Q: What does rev-vdW-DF2 give for the transition state for diffusion of N into the stepped Mo(321) surface (1.8 N atoms/nm², between its most stable site on the surface and that up to 2.15 Å deep)?
A: The height of N above the clean surface's top atoms is -2.28 Å, the distance from N to the nearest Mo is 1.93 Å and the Bader charge of N is -1.32 e.

Task: estimate the rev-vdW-DF2 result for substitutional N at the Ti site 0.6 Å below the Si/Ti-terminated C54-TiSi₂(131) surface (axes a < b < c, N relaxes off the site) (remark: metastable, as the impurity lies lower away from the site).
Answer: height of N above the clean surface's top atoms -0.02 Å, displacement of N from the lattice site 1.61 Å, distance from N to the nearest Si 1.71 Å, Bader charge of N -1.96 e and largest displacement of a host atom 0.49 Å